First-principles data

## ordered Al₀.₅Ga₀.₅PO₄ (space group No. 5)
DFT (r2SCAN) results
average electronic part of the relative permittivity: 2.300
static refractive index n(0) averaged over directions: 1.517

## B2 ScZn (space group Pm-3m)
PET-OMAD-S (machine-learned potential) results
speed of sound (longitudinal, polycrystalline): 5.046 km s⁻¹
aggregate shear-wave velocity V_S: 2.843 km s⁻¹
elastic Debye temperature θ_D: 359.5 K

## phosphorus trichloride (space group No. 2)
DFT (LDA) results
average electron effective mass: 0.95 m₀

## Zr₅Si (space group No. 65), on the lattice of Ta5Si
hybrid DFT (HSE06) results
density of states N(E) averaged over approximately E_F ± 0.2 eV: 0.924 states/eV per atom

## AlPTeSe3 (space group P1)
MACE-MPA-0+D3(BJ) (machine-learned potential) results
remark: without LO-TO splitting
highest-frequency Γ mode without LO–TO splitting: 375 cm^-1

## CuGa₃Sb₂Te₂ (space group No. 115)
DFT (PBEsol) results
remark: without LO-TO splitting
highest-frequency Γ mode without LO–TO splitting: 225 cm^-1

## CuZnSb (space group No. 63)
rVV10 results
V/N: 20.1 Å³ per atom

## RbBaBi (space group P4/nmm)
DFT (PBEsol) results
remark: doubtful
ε(0): 10.2